crystal; space group; case; method; result; measured
AlAs; P42/mnm; -; PBEsol+D3(BJ); "E_onset (α = 10 μm⁻¹) 2.627 eV; power reflection coefficient at 589 nm 32.76 %; RI at 589 nm 3.677; extinction coefficient k at 589 nm 0.035; RI at 193 nm 1.205; extinction coefficient k at 193 nm 2.713"; AlAs (zincblende, F-43m): refractive index = 3.1 (300 K)
Ge4SeSTe2; Pm; 1 + 1 superlattice; r2SCAN+rVV10; "E_onset (α = 10 μm⁻¹) 1.026 eV; power reflection coefficient at 589 nm 44.27 %; RI at 589 nm 4.510; extinction coefficient k at 589 nm 1.419; RI at 193 nm 0.981; extinction coefficient k at 193 nm 2.255"; -
tetragonal LiBSe2; I-42d; -; HSE06; "E_onset (α = 10 μm⁻¹) 4.600 eV; power reflection coefficient at 589 nm 18.56 %; RI at 589 nm 2.514; extinction coefficient k at 589 nm 0.000; RI at 193 nm 3.037; extinction coefficient k at 193 nm 2.002"; -
tetragonal BaPbTi2O6; P4mm; (1+1) SL; DD-PBE0; "E_onset (α = 10 μm⁻¹) 4.246 eV; power reflection coefficient at 589 nm 17.59 %; RI at 589 nm 2.445; extinction coefficient k at 589 nm 0.000; RI at 193 nm 2.245; extinction coefficient k at 193 nm 1.112"; -
cubic ordered Mg0.75Zn0.25S; P-43m; -; PBEsol; "E_onset (α = 10 μm⁻¹) 3.889 eV; power reflection coefficient at 589 nm 16.50 %; RI at 589 nm 2.368; extinction coefficient k at 589 nm 0.000; RI at 193 nm 2.162; extinction coefficient k at 193 nm 1.845"; -
monoclinic HfZrSn2S8; P2/m; (1+1) SL; r2SCAN+D3(BJ); "E_onset (α = 10 μm⁻¹) 2.005 eV; power reflection coefficient at 589 nm 30.87 %; RI at 589 nm 3.390; extinction coefficient k at 589 nm 0.585; RI at 193 nm 2.588; extinction coefficient k at 193 nm 2.116"; -
tetragonal BaSrCd2Bi2H2; P4mm; (1+1) SL; r2SCAN+D4; "E_onset (α = 10 μm⁻¹) 1.774 eV; power reflection coefficient at 589 nm 44.77 %; RI at 589 nm 4.660; RI at 193 nm 0.850; extinction coefficient k at 193 nm 1.701"; -
Ba2CPNBr2; Cm; -; r²SCAN; "E_onset (α = 10 μm⁻¹) 3.229 eV; power reflection coefficient at 589 nm 13.21 %; RI at 589 nm 2.142; extinction coefficient k at 589 nm 0.000; RI at 193 nm 1.890; extinction coefficient k at 193 nm 0.885"; -
cubic CdO; Fm-3m; -; r2SCAN+D4; "E_onset (α = 10 μm⁻¹) 2.302 eV; power reflection coefficient at 589 nm 19.88 %; RI at 589 nm 2.538; extinction coefficient k at 589 nm 0.391; RI at 193 nm 1.971; extinction coefficient k at 193 nm 0.695"; refractive index = 2.49 (monteponite (halite type), at 589 nm)
trigonal Cs3Rb3TeSe5; P31m; (1+1) SL; rMGGAC; "E_onset (α = 10 μm⁻¹) 3.651 eV; power reflection coefficient at 589 nm 10.53 %; RI at 589 nm 1.961; extinction coefficient k at 589 nm 0.010; RI at 193 nm 1.672; extinction coefficient k at 193 nm 1.495"; -
PbS2; Pnnm; -; HSE06; "E_onset (α = 10 μm⁻¹) 1.935 eV; power reflection coefficient at 589 nm 28.30 %; RI at 589 nm 3.097; extinction coefficient k at 589 nm 0.701; RI at 193 nm 1.877; extinction coefficient k at 193 nm 1.534"; -
tetragonal Al2Te3; I4_1md; -; HSE06; "E_onset (α = 10 μm⁻¹) 3.595 eV; power reflection coefficient at 589 nm 19.89 %; RI at 589 nm 2.610; extinction coefficient k at 589 nm 0.000; RI at 193 nm 1.946; extinction coefficient k at 193 nm 2.305"; -